| Compound | Space group | Case | Theory | Average outward displacement of the defect's nearest neighbors [Å] | Maximum atomic displacement in the host lattice [Å] |
|---|---|---|---|---|---|
| ordered Sr0.5Ca0.5Ag | Pmma | neutral point defect V_Ag (next to 2 Ag, 6 Ca and 1 Sr), 32-site supercell | r²SCAN | 0.014 | 0.078 |
| Ni2MoSi3 | Pmc2_1 | neutral point defect Ni_Si (9-fold site), 24-site supercell | r²SCAN | 0.003 | 0.291 |